RPBE predicts that Al3V (I4/mmm) (D022 structure) (remark: not checked against measurements) has a Schottky defect formation energy per formula unit (defects far apart) of 6.07 eV, an antisite pair formation energy (defects far apart) of 3.02 eV, a Al Frenkel pair formation energy (defects far apart) of 6.33 eV and a V Frenkel pair formation energy (defects far apart) of 5.93 eV.

DFT-r2SCAN gives NiSi2 (Fm-3m) (remark: not checked against measurements; which defect holds an off-stoichiometry is unsure) a Schottky defect formation energy per formula unit (defects far apart) of 1.82 eV, an antisite pair formation energy (defects far apart) of 2.07 eV, a Ni Frenkel pair formation energy (defects far apart) of 3.50 eV and a Si Frenkel pair formation energy (defects far apart) of 4.75 eV.